Relaxed structures from a DFT study of these cases:
- Al on Zn's site with added H near the interface of amorphous Al2O3 on ZnO(11-20)
- Al on Zn's site near the interface of amorphous Al2O3 on ZnO(11-20)

They can include metastable forms and reference structures, such as a clean host or a free molecule. Learned potentials proposed many of the starting structures, and made any amorphous part.

A periodic cell (Al51HO139Zn63, charge +2), relaxed in r2SCAN:
254
Lattice="11.2082 0 0 0 10.4233 0 0 0 24.4161" pbc="T T T"
Zn 7.523 2.705 0.239
O 3.935 7.167 0.519
O 9.651 1.74 0.585
Zn 3.816 5.166 0.617
O 7.552 10.057 0.606
Zn 9.543 10.207 0.591
O 7.542 4.606 0.711
Zn 1.846 2.62 0.782
O 1.855 4.626 0.759
O 9.457 7.286 0.846
Zn 1.985 7.922 0.769
Zn 7.624 7.942 0.828
O 1.991 9.82 0.812
Zn 3.737 0.081 0.93
O 3.768 2.088 0.851
Zn 9.296 5.253 0.932
O 6.697 2.091 2.202
Zn 10.322 2.532 2.242
Zn 6.619 5.216 2.244
Zn 6.712 0.14 2.299
O 4.712 4.662 2.298
Zn 4.81 7.815 2.25
O 4.862 9.804 2.348
Zn 1.016 10.413 2.341
O 1.014 1.976 2.386
Zn 4.861 2.695 2.393
O 10.394 4.528 2.376
O 1.112 7.187 2.434
O 6.665 7.212 2.368
Zn 10.468 7.823 2.428
O 10.369 9.779 2.354
Zn 1.022 5.235 2.461
Zn 7.59 2.642 3.841
Zn 3.884 0 3.943
O 9.446 1.977 3.926
O 7.565 4.613 3.925
O 3.896 7.224 3.92
O 7.595 9.804 3.91
Zn 9.459 0.001 3.952
O 3.883 1.984 3.96
Zn 2.005 2.584 3.959
O 2.008 4.563 4.01
Zn 3.852 5.247 3.95
Zn 9.44 5.183 3.978
O 9.47 7.163 4.006
Zn 7.607 7.821 3.964
Zn 2.03 7.854 4.013
O 2.01 9.822 3.991
Zn 6.693 0.006 5.52
O 6.685 1.984 5.522
Zn 10.398 2.584 5.52
Zn 6.668 5.233 5.522
Zn 4.824 7.82 5.54
O 1.058 1.965 5.587
Zn 4.823 2.624 5.551
O 4.8 4.602 5.579
O 10.404 4.561 5.594
Zn 1.056 5.198 5.597
O 1.08 7.175 5.626
O 6.689 7.207 5.622
Zn 10.417 7.801 5.588
O 4.827 9.796 5.572
O 10.386 9.779 5.599
Zn 1.04 10.413 5.572
Zn 3.831 0.002 7.104
Zn 7.645 2.608 7.098
O 7.624 4.582 7.145
O 9.486 1.935 7.175
O 3.877 1.972 7.179
Zn 2.007 2.605 7.158
O 2.013 4.576 7.221
Zn 3.866 5.217 7.181
Zn 9.499 5.192 7.206
O 3.915 7.199 7.207
O 9.488 7.171 7.231
Zn 2.028 7.784 7.216
Zn 7.63 7.808 7.221
O 1.998 9.759 7.189
O 7.597 9.789 7.19
Zn 9.488 10.382 7.231
Zn 6.62 0.105 8.684
Zn 6.626 5.137 8.689
O 1.121 1.929 8.812
O 6.699 2.051 8.785
Zn 10.453 2.53 8.753
Zn 4.808 2.583 8.77
O 4.78 4.541 8.831
O 10.453 4.507 8.81
Zn 1.103 5.171 8.844
Zn 4.843 7.809 8.811
Zn 10.443 7.774 8.812
O 4.74 9.848 8.811
Zn 1.109 10.379 8.801
O 1.111 7.16 8.881
O 6.714 7.183 8.909
O 10.457 9.755 8.88
H 7.579 9.004 10.124
O 7.659 9.948 10.314
Al 3.952 10.351 10.347
O 3.961 1.737 10.41
O 9.511 1.901 10.398
Zn 2.103 2.558 10.363
Zn 7.665 2.598 10.385
O 7.623 4.668 10.363
O 9.569 7.036 10.419
O 3.941 7.101 10.41
Zn 2.101 7.755 10.435
O 2.243 9.778 10.367
O 2.024 4.522 10.472
Zn 9.619 4.999 10.489
Zn 3.892 5.145 10.474
Zn 7.657 6.912 10.572
Zn 9.606 10.334 10.558
O 4.971 9.631 11.556
O 1.236 1.784 11.989
O 6.769 1.841 12.049
Zn 10.562 2.369 11.962
Zn 4.856 2.408 12.142
O 10.553 4.333 12.084
O 4.827 4.44 12.117
Zn 10.45 7.624 12.074
Zn 4.848 7.772 12.059
Zn 1.234 10.218 12.118
Zn 6.689 4.952 12.164
Zn 1.146 5.16 12.196
O 1.224 7.207 12.207
O 10.55 9.611 12.168
O 6.679 6.977 12.306
Zn 6.628 10.229 12.27
O 8.059 4.084 13.105
O 8.067 9.247 13.129
O 9.213 6.485 13.155
O 2.705 9.431 13.201
O 2.438 4.203 13.332
O 9.335 1.498 13.399
O 3.6 1.645 13.416
Al 7.788 2.412 13.43
O 3.759 6.786 13.382
Al 2.06 2.48 13.453
Al 7.864 7.545 13.572
Al 2.308 7.769 13.559
Al 9.692 4.819 13.655
Al 3.961 5.033 13.669
Al 9.603 9.936 13.891
Al 3.765 0.061 14.175
O 0.224 5.535 14.341
O 5.469 10.106 14.339
O 0.618 2.846 14.358
O 11.161 0.254 14.59
Al 10.42 1.94 14.842
O 6.816 1.991 14.814
O 9.957 8.321 14.783
O 4.914 4.168 14.858
O 9.543 3.673 15.064
O 1.397 8.121 15.081
Al 11.175 7.061 15.157
O 7.523 7.348 15.314
Al 6.779 0.261 15.364
Al 1.292 4.305 15.353
O 8.556 10.363 15.481
O 2.632 0.266 15.631
O 2.788 5.525 15.632
Al 1.028 9.84 15.707
Al 6.188 3.219 15.947
O 2.461 2.998 16.004
O 6.874 4.871 16.241
Al 3.796 4.117 16.302
O 4.97 7.721 16.302
Al 8.986 7.811 16.254
Al 6.316 6.544 16.418
O 10.148 1.796 16.592
O 10.306 6.674 16.627
Al 9.944 3.554 16.8
Al 3.193 1.54 16.934
O 4.707 2.632 16.909
O 0.316 4.385 16.866
O 6.32 0.069 17.038
Al 3.452 6.727 16.964
Al 9.451 0.172 17.087
O 11.142 9.739 17.184
O 7.312 2.757 17.337
O 4.545 5.357 17.47
O 1.742 6.79 17.7
O 8.738 8.814 17.659
Al 5.028 9.111 17.656
O 3.921 0.049 17.861
Al 7.428 4.596 17.919
Al 0.171 5.905 17.989
O 7.21 6.614 17.982
Al 7.019 1.271 18.218
O 9.192 4.454 18.151
O 3.89 7.864 18.405
O 2.136 1.569 18.452
O 8.668 0.738 18.606
O 2.797 4.133 18.888
Al 7.612 8.11 18.87
Al 11.12 9.03 18.857
Al 1.324 3.046 19.12
Al 4.509 4.521 19.073
O 10.694 7.307 19.115
Al 2.365 7.628 19.14
O 6.158 9.12 19.137
Al 2.833 0.124 19.233
O 6.265 4.183 19.227
O 10.858 2.389 19.342
O 1.646 9.222 19.295
O 0.397 4.747 19.401
Al 9.971 3.955 19.749
O 6.282 1.486 19.902
Al 9.683 1.264 20.084
O 10.393 9.954 20.173
O 8.643 2.783 20.301
Al 6.972 3.143 20.522
O 2.179 6.632 20.489
O 8.166 7.743 20.489
Al 5.74 10.268 20.456
Al 9.807 6.968 20.648
Al 2.325 4.799 20.697
O 3.933 10.298 20.665
O 4.191 4.74 20.809
O 1.758 3.037 20.887
O 9.485 5.238 20.907
O 6.88 4.389 21.806
O 11.041 7.662 21.762
O 6.655 9.659 21.839
O 1.387 0.152 22.013
O 10.139 1.167 21.961
Al 10.879 9.913 21.951
Al 5.291 5.087 22.128
O 5.462 6.848 22.144
Al 1.606 7.102 22.147
Al 7.107 7.79 22.118
Al 1.642 1.956 22.217
Al 3.142 10.109 22.348
O 1.825 5.278 22.38
Al 8.654 4.945 22.504
O 2.937 8.271 22.537
O 3.299 1.571 22.728
O 8.486 6.798 22.776
O 8.783 3.3 23.102
Al 10.11 2.257 23.366
Al 4.581 7.922 23.41
O 10.158 9.227 23.446
O 0.667 2.743 23.509
O 4.628 4.173 23.518
O 6.123 1.575 23.635
O 10.294 5.325 23.601
Al 10.215 7.371 23.559
O 4.518 9.809 23.582
Al 6.362 10.165 23.611
Al 4.551 2.396 23.678
Al 0.836 5.101 23.785
O 6.394 8.249 23.81
O 0.865 6.999 23.918

A periodic cell (Al51HO139Zn63, charge +2), relaxed in r2SCAN:
254
Lattice="11.2082 0 0 0 10.4233 0 0 0 24.4161" pbc="T T T"
Zn 7.531 2.699 0.247
O 3.937 7.161 0.519
O 9.652 1.739 0.594
Zn 3.819 5.161 0.629
O 7.564 10.053 0.602
Zn 9.552 10.205 0.6
O 7.551 4.601 0.709
Zn 1.853 2.616 0.796
O 1.86 4.621 0.77
Zn 1.991 7.914 0.78
Zn 7.63 7.933 0.825
O 2 9.813 0.812
Zn 3.744 0.075 0.941
O 3.773 2.08 0.86
Zn 9.304 5.248 0.944
O 9.463 7.28 0.851
O 6.706 2.076 2.206
Zn 6.628 5.194 2.249
Zn 4.819 7.797 2.249
Zn 6.722 0.126 2.295
Zn 10.33 2.516 2.256
O 4.72 4.643 2.301
O 4.873 9.785 2.348
Zn 1.029 10.397 2.348
O 1.023 1.959 2.394
Zn 4.87 2.678 2.403
O 10.402 4.51 2.38
O 1.119 7.17 2.438
O 6.671 7.189 2.355
Zn 10.477 7.809 2.432
O 10.384 9.764 2.353
Zn 1.028 5.219 2.477
Zn 7.603 2.612 3.85
O 9.458 1.946 3.936
O 7.577 4.58 3.923
O 3.902 7.195 3.91
Zn 7.619 7.784 3.949
O 7.613 9.768 3.886
Zn 3.898 10.392 3.947
O 3.893 1.951 3.963
Zn 2.016 2.557 3.969
O 2.018 4.535 4.016
Zn 3.862 5.218 3.957
Zn 9.449 5.152 3.99
O 9.481 7.132 4.002
Zn 2.04 7.826 4.018
O 2.026 9.794 3.993
Zn 9.474 10.394 3.957
O 6.697 1.94 5.525
Zn 10.41 2.545 5.534
Zn 6.679 5.171 5.535
Zn 4.838 7.774 5.53
Zn 6.707 10.388 5.489
O 1.073 1.93 5.596
Zn 4.835 2.579 5.558
O 10.418 4.521 5.598
O 4.807 4.554 5.575
Zn 1.069 5.16 5.608
O 1.092 7.136 5.622
O 6.694 7.146 5.586
Zn 10.43 7.759 5.585
O 10.413 9.738 5.589
O 4.842 9.753 5.574
Zn 1.061 10.379 5.578
Zn 7.652 2.538 7.121
O 7.632 4.509 7.149
O 7.653 9.705 7.109
Zn 3.842 10.383 7.104
O 3.888 1.927 7.187
O 9.505 1.888 7.189
Zn 2.019 2.566 7.171
O 2.023 4.535 7.232
Zn 9.504 5.125 7.218
Zn 3.887 5.156 7.189
O 3.912 7.14 7.18
O 9.513 7.108 7.224
Zn 2.037 7.742 7.211
Zn 7.65 7.724 7.176
O 2.009 9.719 7.201
Zn 9.526 10.336 7.227
Zn 6.659 10.353 8.605
Zn 6.683 5.102 8.735
O 1.129 1.89 8.825
O 6.713 1.872 8.781
Zn 4.86 2.52 8.764
Zn 10.452 2.494 8.779
O 4.815 4.475 8.825
O 10.455 4.469 8.836
O 6.702 7.091 8.827
Zn 4.853 7.742 8.769
Zn 10.471 7.725 8.797
O 4.752 9.785 8.807
Zn 1.129 10.343 8.818
Zn 1.101 5.128 8.851
O 1.137 7.121 8.884
O 10.479 9.706 8.885
O 7.717 9.562 10.167
O 7.646 4.453 10.317
O 3.993 1.705 10.426
O 9.514 1.794 10.405
Zn 2.129 2.53 10.355
Zn 7.66 2.468 10.38
Zn 3.918 5.112 10.444
O 9.576 7.035 10.414
O 3.964 7.077 10.396
Zn 7.694 7.526 10.436
Zn 2.125 7.732 10.428
O 2.292 9.756 10.392
Al 4.009 10.321 10.353
O 2.05 4.495 10.469
Zn 9.531 5.031 10.475
Zn 9.589 10.248 10.56
H 7.011 9.741 10.81
O 5.135 9.612 11.506
Zn 10.553 2.375 11.935
O 1.237 1.781 11.987
Zn 6.793 5.045 12.001
Zn 4.898 7.727 12.014
O 6.764 1.802 12.11
Zn 4.868 2.454 12.129
O 10.546 4.34 12.063
O 4.899 4.465 12.093
Zn 10.486 7.606 12.055
Zn 1.246 10.213 12.119
Zn 1.148 5.151 12.18
O 6.757 7.038 12.215
O 1.261 7.207 12.208
O 10.555 9.597 12.186
Zn 6.413 10.324 12.735
O 8.047 4.134 13.104
O 8.035 9.297 13.137
O 9.255 6.517 13.181
O 2.757 9.439 13.206
O 2.481 4.219 13.296
O 9.339 1.524 13.41
O 3.606 1.663 13.422
Al 2.065 2.509 13.425
Al 7.801 2.464 13.446
O 3.805 6.797 13.38
Al 7.885 7.567 13.547
Al 9.696 4.832 13.64
Al 4.016 5.034 13.618
Al 2.342 7.77 13.564
Al 9.594 9.97 13.891
Al 3.708 0.105 14.238
O 0.236 5.545 14.334
O 0.641 2.874 14.356
O 5.433 10.173 14.457
O 11.158 0.278 14.595
O 6.824 2.026 14.833
Al 10.438 1.968 14.841
O 9.947 8.365 14.793
O 4.907 4.185 14.863
O 9.543 3.686 15.053
Al 11.156 7.079 15.13
O 1.387 8.141 15.062
O 7.516 7.374 15.295
Al 1.289 4.331 15.372
Al 6.792 0.335 15.466
O 8.546 10.394 15.506
O 2.596 0.293 15.662
O 2.769 5.549 15.655
Al 1.002 9.846 15.717
O 2.447 3.025 16.042
Al 6.179 3.254 15.96
O 6.869 4.898 16.248
Al 3.787 4.143 16.3
O 4.965 7.748 16.323
Al 8.976 7.838 16.253
Al 6.318 6.575 16.411
O 10.15 1.821 16.593
O 10.299 6.7 16.614
Al 9.928 3.578 16.797
O 4.701 2.651 16.913
O 0.294 4.412 16.863
Al 3.178 1.572 16.968
Al 3.441 6.738 16.983
O 6.316 0.108 17.108
Al 9.456 0.199 17.104
O 11.135 9.757 17.2
O 7.308 2.782 17.347
O 4.537 5.368 17.48
O 1.729 6.814 17.713
O 8.726 8.835 17.664
Al 5.014 9.118 17.696
O 3.902 0.056 17.871
Al 7.421 4.63 17.93
Al 0.157 5.925 17.988
O 7.207 6.636 17.98
O 9.183 4.474 18.154
Al 7.03 1.314 18.262
O 3.883 7.866 18.43
O 2.135 1.59 18.485
O 8.675 0.761 18.623
O 2.794 4.154 18.916
Al 7.61 8.126 18.881
Al 11.114 9.04 18.87
Al 1.318 3.07 19.144
Al 4.508 4.538 19.084
O 10.679 7.32 19.119
O 6.266 4.203 19.24
Al 2.353 7.635 19.16
O 6.149 9.121 19.164
Al 2.824 0.135 19.253
O 1.639 9.232 19.312
O 10.858 2.401 19.361
O 0.382 4.76 19.394
Al 9.965 3.968 19.752
O 6.28 1.506 19.932
Al 9.687 1.278 20.106
O 10.388 9.962 20.186
O 8.638 2.795 20.305
Al 6.972 3.166 20.544
O 2.175 6.633 20.505
O 8.164 7.748 20.497
Al 5.74 10.28 20.476
Al 2.345 4.806 20.725
Al 9.804 6.973 20.658
O 3.933 10.307 20.677
O 4.203 4.745 20.826
O 1.751 3.056 20.909
O 9.482 5.245 20.916
O 6.886 4.407 21.824
O 11.043 7.663 21.769
O 6.662 9.665 21.85
O 1.388 0.161 22.02
O 10.141 1.174 21.973
Al 10.881 9.92 21.962
Al 5.297 5.096 22.148
O 5.462 6.856 22.148
Al 7.109 7.795 22.125
Al 1.643 1.965 22.23
Al 1.607 7.105 22.164
O 1.844 5.285 22.403
Al 3.142 10.116 22.362
Al 8.661 4.95 22.52
O 2.936 8.278 22.546
O 3.3 1.578 22.737
O 8.491 6.806 22.784
O 8.786 3.3 23.104
Al 10.114 2.262 23.379
Al 4.581 7.926 23.416
O 0.669 2.749 23.524
O 4.634 4.173 23.53
O 10.165 9.229 23.453
O 6.127 1.576 23.642
O 10.299 5.323 23.606
Al 10.22 7.373 23.567
O 4.522 9.812 23.587
Al 6.368 10.166 23.619
Al 4.555 2.396 23.689
Al 0.84 5.098 23.798
O 6.393 8.251 23.816
O 0.864 6.999 23.928

A periodic cell (Al51HO139Zn63, charge +2), relaxed in r2SCAN:
254
Lattice="11.2082 0 0 0 10.4233 0 0 0 24.4161" pbc="T T T"
Zn 7.514 2.709 0.244
O 3.922 7.17 0.515
O 9.643 1.748 0.586
Zn 3.804 5.17 0.62
O 7.544 10.062 0.606
Zn 9.534 10.215 0.593
O 7.534 4.608 0.713
Zn 1.838 2.626 0.788
O 1.845 4.63 0.761
O 9.447 7.291 0.846
Zn 1.973 7.922 0.772
Zn 7.613 7.943 0.822
O 1.984 9.822 0.811
Zn 3.728 0.085 0.936
O 3.758 2.091 0.854
Zn 9.287 5.258 0.937
O 6.691 2.086 2.21
Zn 10.313 2.53 2.249
Zn 4.8 7.808 2.246
Zn 6.705 0.135 2.304
O 4.703 4.656 2.296
Zn 6.611 5.207 2.251
O 4.856 9.797 2.346
Zn 1.01 10.409 2.343
O 1.007 1.972 2.387
Zn 4.854 2.69 2.398
O 10.384 4.525 2.377
O 1.1 7.183 2.433
O 6.655 7.204 2.357
Zn 10.458 7.821 2.429
O 10.364 9.777 2.35
Zn 1.012 5.231 2.466
O 9.442 1.965 3.933
Zn 7.584 2.626 3.854
O 7.558 4.596 3.927
O 3.883 7.209 3.909
O 7.589 9.789 3.91
Zn 3.884 10.407 3.945
Zn 9.452 10.414 3.949
O 3.877 1.967 3.961
Zn 1.999 2.572 3.964
O 1.999 4.551 4.011
Zn 3.844 5.232 3.951
Zn 9.431 5.17 3.985
O 9.461 7.151 4.003
Zn 2.019 7.841 4.013
Zn 7.599 7.804 3.952
O 2.009 9.81 3.989
O 6.684 1.955 5.535
Zn 10.392 2.573 5.529
Zn 6.662 5.191 5.538
Zn 4.814 7.793 5.529
Zn 6.698 10.401 5.531
O 1.052 1.949 5.591
Zn 4.821 2.595 5.554
O 10.397 4.547 5.599
O 4.79 4.572 5.569
Zn 1.051 5.179 5.603
O 1.069 7.156 5.62
O 6.674 7.169 5.593
Zn 10.405 7.778 5.59
O 4.828 9.771 5.573
O 10.386 9.759 5.586
Zn 1.037 10.398 5.569
Zn 7.631 2.568 7.13
Zn 3.814 10.403 7.092
O 3.872 1.946 7.183
O 9.489 1.922 7.19
Zn 2.002 2.583 7.167
O 7.612 4.539 7.156
O 2.007 4.553 7.226
Zn 3.871 5.175 7.183
Zn 9.484 5.155 7.219
O 9.484 7.142 7.233
O 3.895 7.159 7.181
Zn 7.612 7.744 7.189
Zn 2.018 7.758 7.21
O 1.985 9.735 7.188
O 7.616 9.74 7.193
Zn 9.507 10.378 7.21
Zn 6.671 5.138 8.749
Zn 6.559 10.41 8.695
O 1.116 1.907 8.822
O 6.691 1.916 8.792
Zn 10.447 2.528 8.776
Zn 4.831 2.551 8.766
O 4.802 4.502 8.818
O 10.439 4.5 8.835
Zn 4.828 7.748 8.782
Zn 10.459 7.728 8.813
O 4.697 9.793 8.802
Zn 1.108 10.359 8.805
Zn 1.092 5.14 8.851
O 1.12 7.134 8.883
O 6.687 7.127 8.864
O 10.459 9.724 8.88
H 8.363 9.296 9.215
O 7.887 9.54 10.029
O 7.636 4.476 10.321
O 3.971 1.711 10.415
O 9.531 1.838 10.416
Zn 2.11 2.536 10.366
Zn 7.666 2.493 10.38
Zn 3.903 5.114 10.444
O 3.934 7.074 10.398
O 9.536 7.057 10.424
Zn 2.1 7.739 10.436
O 2.246 9.764 10.386
Al 3.958 10.326 10.35
O 2.035 4.499 10.467
Zn 9.517 5.06 10.479
Zn 7.629 7.564 10.527
Zn 9.683 10.322 10.63
O 5.046 9.602 11.504
O 1.242 1.787 12.006
Zn 10.569 2.408 11.96
Zn 6.783 5.042 12.012
Zn 4.853 7.741 12.026
O 6.771 1.791 12.077
Zn 4.871 2.428 12.121
O 4.894 4.449 12.08
O 10.537 4.364 12.066
Zn 10.466 7.6 12.062
Zn 1.259 10.223 12.142
Zn 1.144 5.15 12.184
O 1.242 7.202 12.211
O 10.583 9.592 12.213
O 6.716 7.038 12.251
Zn 6.488 10.256 12.537
O 8.041 4.12 13.101
O 8.068 9.275 13.101
O 9.231 6.511 13.187
O 2.748 9.421 13.207
O 2.474 4.216 13.3
O 9.338 1.523 13.403
O 3.611 1.654 13.416
Al 7.788 2.447 13.428
O 3.783 6.78 13.382
Al 2.072 2.504 13.462
Al 9.683 4.832 13.648
Al 4.016 5.021 13.597
Al 7.87 7.565 13.562
Al 2.324 7.758 13.568
Al 9.601 9.96 13.9
Al 3.745 0.082 14.202
O 0.618 2.882 14.348
O 0.226 5.548 14.344
O 5.473 10.147 14.36
O 11.159 0.28 14.602
O 6.809 2.027 14.816
Al 10.424 1.968 14.842
O 9.938 8.355 14.806
O 4.901 4.197 14.858
O 9.536 3.692 15.063
Al 11.152 7.079 15.146
O 1.382 8.138 15.07
O 7.498 7.377 15.303
Al 6.783 0.319 15.407
Al 1.277 4.334 15.372
O 8.543 10.397 15.483
O 2.622 0.281 15.64
O 2.744 5.548 15.674
Al 1.014 9.85 15.716
Al 6.176 3.256 15.947
O 2.453 3.013 15.99
O 6.865 4.9 16.241
Al 3.778 4.15 16.292
O 4.947 7.755 16.309
Al 8.962 7.817 16.262
Al 6.292 6.571 16.413
O 10.141 1.817 16.593
O 10.29 6.685 16.623
Al 9.925 3.572 16.804
Al 3.182 1.569 16.942
O 4.694 2.663 16.91
O 0.301 4.396 16.881
Al 3.425 6.746 16.978
O 6.303 0.106 17.06
Al 9.446 0.192 17.09
O 11.135 9.757 17.194
O 7.303 2.784 17.336
O 4.542 5.385 17.466
O 1.717 6.827 17.718
O 8.723 8.839 17.656
Al 5.008 9.127 17.674
O 3.903 0.069 17.867
Al 7.417 4.627 17.92
Al 0.153 5.927 17.995
O 7.203 6.646 17.971
Al 7.013 1.305 18.233
O 9.179 4.477 18.155
O 3.877 7.879 18.421
O 2.123 1.595 18.453
O 8.66 0.76 18.608
O 2.785 4.159 18.881
Al 7.601 8.137 18.872
Al 11.108 9.046 18.864
Al 1.309 3.072 19.119
Al 4.498 4.543 19.068
O 10.669 7.326 19.119
O 6.145 9.14 19.144
Al 2.817 0.15 19.241
O 6.256 4.209 19.228
Al 2.351 7.652 19.158
O 10.846 2.41 19.347
O 1.632 9.246 19.309
O 0.383 4.768 19.409
Al 9.957 3.973 19.753
O 6.269 1.511 19.91
Al 9.673 1.283 20.09
O 10.378 9.97 20.178
O 8.63 2.8 20.301
Al 6.96 3.168 20.527
O 2.167 6.647 20.498
O 8.149 7.758 20.491
Al 5.727 10.29 20.464
Al 2.316 4.816 20.699
Al 9.788 6.983 20.655
O 3.92 10.319 20.67
O 4.181 4.753 20.806
O 1.752 3.052 20.884
O 9.468 5.253 20.911
O 6.867 4.409 21.811
O 11.028 7.67 21.765
O 6.644 9.674 21.842
O 1.373 0.171 22.017
O 10.128 1.184 21.964
Al 10.867 9.93 21.955
Al 5.276 5.101 22.13
O 5.446 6.862 22.142
Al 7.092 7.803 22.118
Al 1.631 1.976 22.217
Al 1.591 7.111 22.156
O 1.816 5.286 22.383
Al 3.127 10.125 22.354
Al 8.641 4.957 22.511
O 2.92 8.286 22.54
O 3.286 1.587 22.732
O 8.474 6.812 22.777
O 8.767 3.309 23.101
Al 10.098 2.272 23.369
Al 4.566 7.934 23.41
O 10.149 9.238 23.447
O 0.654 2.769 23.507
O 4.615 4.182 23.518
O 6.112 1.584 23.64
O 10.28 5.331 23.6
Al 10.206 7.38 23.562
O 4.506 9.821 23.583
Al 6.351 10.175 23.615
Al 4.54 2.405 23.683
Al 0.822 5.095 23.784
O 6.379 8.26 23.81
O 0.851 7.001 23.921
